[r2SCAN+rVV10] InYSrCl6 in #163: distance to the next valence band = 0.31 eV